First-principles data

SiH2F2* → SiHF2* + H* on Si-terminated ZrSi2(021) (c < a < b) by RPBE//rev-vdW-DF2 (remark: DFT didn't follow the whole path) → apparent activation energy relative to the gas-phase reactant 0.44 eV
reaction Cu(hfac)(cod)* → Cu(hfac)* + cod* on Al-terminated θ-CuAl2(001) precovered with 13.7 H per nm², 1.83 nm² cell, cod: 1,5-cyclooctadiene, hfac: hexafluoroacetylacetonate by optB88-vdW//rev-vdW-DF2 (remark: the same calculation in rev-vdW-DF2 missed its lab check on clean surfaces' barriers; the barrier may be too high, as the path starts above the reactants' lowest state; the surface itself rearranges; the layer rearranges into a higher form than its reference, and a lower one may exist; may include a further rebuilding of the surface; the path may rise further; any barrier to entering the layer is left out; only an estimate, as no saddle converged; further bonds break past the saddle) → apparent activation energy relative to the gas-phase reactant -2.35 eV
reaction HCOOH* → HCO* + OH* on Ir(211) precovered with 1.6 acac per nm², 1.82 nm² cell, acac: acetylacetonate by optB88-vdW//rev-vdW-DF2 (remark: the same calculation in rev-vdW-DF2 missed its lab check on clean surfaces' barriers; the layer has a lower arrangement that the search missed; counts from the reactant's rearranged layer; the top may be too high, as its layer is in a higher form than the reactant's; the search may have missed a lower arrangement of the layer; any barrier to entering the layer is left out) → apparent activation energy relative to the gas-phase reactant -0.38 eV
reaction (CH3)2NNH2* → N(CH3)2* + NH2* on Rh(111) precovered with 1.3 hfac per nm², 1.57 nm² cell, hfac: hexafluoroacetylacetonate by r2SCAN+rVV10//rev-vdW-DF2 (remark: the same calculation in rev-vdW-DF2 missed its lab check on clean surfaces' barriers; any barrier to entering the layer is left out; the slab's lower magnetic state isn't used) → apparent activation energy relative to the gas-phase reactant -1.76 eV
loss of one F atom from adsorbed RuOF4 to the Ru(0001) surface, leaving RuOF3* and F*, at a zinc precoverage of 15.7 atoms per nm², 1.02 nm² cell by optB88-vdW//rev-vdW-DF2 (remark: the same calculation in rev-vdW-DF2 missed its lab check on clean surfaces' barriers; the barrier may be far too high, as the path may not begin at the reactant's lowest pose) → apparent activation energy relative to the gas-phase reactant -2.61 eV
the reaction Al(Me-amd)I2* → Al(Me-amd)I* + I* on Al/Ir-terminated IrAl(110), Me-amd: N,N'-dimethylacetamidinate by optB88-vdW//rev-vdW-DF2 (remark: the same calculation in rev-vdW-DF2 missed its lab check; the barrier may be too low, as DFT didn't follow the whole path) → apparent activation energy relative to the gas-phase reactant -2.50 eV
the reaction MoF6* → MoF5* + F* on Mo(321) precovered with 5.4 CH3 per nm², 1.11 nm² cell by RPBE//rev-vdW-DF2 (remark: further bonds break past the saddle) → apparent activation energy relative to the gas-phase reactant -1.65 eV
AlCl3* → AlCl2* + Cl* on Al/Sc-terminated Al3Sc(111) with 3.0 (Cp) per nm² already adsorbed, 2.03 nm² cell by r2SCAN+rVV10//rev-vdW-DF2 (remark: the same calculation in rev-vdW-DF2 missed its lab check on clean surfaces' barriers; the saddle has no imaginary mode on a rigid slab; the surface itself rearranges; may include a further rebuilding of the surface) → apparent activation energy relative to the gas-phase reactant -1.11 eV
decomposition of Co(CH2CHCH2)(CO)3* to Co(CO)3* + CH2CHCH2* on H-covered Co/Si-terminated CoSi(100) at 15.4 H/nm², 1.56 nm² cell by rev-vdW-DF2 (remark: this method missed its lab check on clean surfaces' barriers; DFT didn't follow the whole path) → apparent activation energy relative to the gas-phase reactant -0.08 eV, ETS(covered) − ETS(clean), both relative to the gas phase 0.75 eV
SiHCl3(ads) → SiCl3(ads) + H(ads) on Si-terminated PtSi(011), axes b < a < c, at an Pt precoverage of 17.7 nm⁻², 1.58 nm² cell by r2SCAN+rVV10//rev-vdW-DF2 (remark: the same calculation in rev-vdW-DF2 missed its lab check on clean surfaces' barriers; the saddle is mainly another motion than the bond's breaking) → apparent activation energy relative to the gas-phase reactant -0.81 eV
reaction TiF4* → TiF3* + F* on Al-terminated γ-TiAl(110) precovered with 8.8 CH3 per nm², 1.37 nm² cell by optB88-vdW//rev-vdW-DF2 (remark: the same calculation in rev-vdW-DF2 missed its lab check on clean surfaces' barriers; the layer has a lower arrangement that the search missed; the barrier may be too high, as the path starts above the reactants' lowest state; the surface itself rearranges; the layer rearranges into a higher form than its reference, and a lower one may exist; the search may have missed a lower arrangement of the layer; may include a further rebuilding of the surface; the layer is metastable; any barrier to entering the layer is left out) → apparent activation energy relative to the gas-phase reactant -0.33 eV
decomposition of adsorbed Si2Cl6 to adsorbed SiCl2SiCl3 and adsorbed Cl on silicon-terminated tetragonal MoSi2(112) with 6.5 preadsorbed chlorine atoms per square nanometer, 1.24 nm² cell by optB88-vdW//rev-vdW-DF2 (remark: the same calculation in rev-vdW-DF2 missed its lab check on clean surfaces' barriers; the saddle has no imaginary mode on a rigid slab; the surface itself rearranges; the layer rearranges into a higher form than its reference, and a lower one may exist; may include a further rebuilding of the surface; the barrier may be too low, as DFT didn't follow the whole path) → apparent activation energy relative to the gas-phase reactant 1.12 eV
reaction Al(N(CH3)2)3* → Al(N(CH3)2)2* + N(CH3)2* on Al/Ni-terminated NiAl(110) precovered with 6.1 Cl per nm², 1.64 nm² cell by RPBE//rev-vdW-DF2 (remark: the layer rearranges into a higher form than its reference, and a lower one may exist; the search may have missed a lower arrangement of the layer) → apparent activation energy relative to the gas-phase reactant 1.00 eV, ETS(covered) − ETS(clean), both relative to the gas phase 1.11 eV
F loss from SiClF3* to give SiClF2* and F* on the Si-terminated (210) facet of HfSi (axis convention b < c < a) by RPBE//rev-vdW-DF2 (remark: DFT didn't follow the whole path) → apparent activation energy relative to the gas-phase reactant 0.54 eV
decomposition of adsorbed NiCl2 to adsorbed NiCl and adsorbed Cl on silicon-terminated NiSi2(111) with 15.6 preadsorbed silicon atoms per square nanometer, 1.15 nm² cell by RPBE//rev-vdW-DF2 → apparent activation energy relative to the gas-phase reactant -2.13 eV, ETS(covered) − ETS(clean), both relative to the gas phase 0.05 eV
*SiCl3N(CH3)2 → *SiCl2N(CH3)2 + *Cl on the Si/Ti-terminated Ti5Si3(0001) facet by RPBE//rev-vdW-DF2 (remark: the program warned about an electronic state; the saddle is mainly another motion than the bond's breaking; the top lies below the separated reactants or products) → apparent activation energy relative to the gas-phase reactant 0.25 eV